Task: estimate the LDA result for antiparallel BL SnS2 in the AbC AcB → AbC BaC sliding transition (anion positions in capital letters, lowest atomic plane first) (remark: not checked against measurements).
Answer: lattice parameter fixed to that of the isolated monolayer 3.619 Å, change in electrostatic potential difference across the slab (vacuum above minus vacuum below) -52.7 mV, switchable P_2D (half the absolute change in vertical dipole per area) 0.233 pC/m, interlayer slip barrier 22.12 meV per unit cell, energy barrier per unit area for interlayer sliding 1.950 meV/Å^2 and maximum lateral force per unit area during interlayer sliding 478 MPa

Task: estimate the r2SCAN result for an In atom (neighbours O at 2.09, 2.12, 2.14, 2.17 and 2.29 Å; nearest metal In at 3.03 Å; 2.27 Å from the defect) at an O vacancy (charge +1; the missing O was bonded to 4 In; nearest metals In at 2.0 Å, In at 2.0 Å, In at 2.3 Å, In at 3.6 Å and In at 3.7 Å) in a-InGaZnO (In:Ga:Zn = 5:1:3) (remark: not checked against measurements; a learned potential made the glass; it may ionize in a larger cell; this method's Ga and In couplings were 30 to 70% too small in two measured radicals; the isotropic part lacks core polarization; this form is never the stable one in HSE06).
Answer: isotropic part of the ¹¹⁵In hyperfine tensor 344 MHz, principal value of A(¹¹⁵In) with the smallest magnitude 319 MHz, intermediate-magnitude principal value of the ¹¹⁵In hyperfine tensor 323 MHz and ¹¹⁵In hyperfine coupling tensor principal component (largest in magnitude) 389 MHz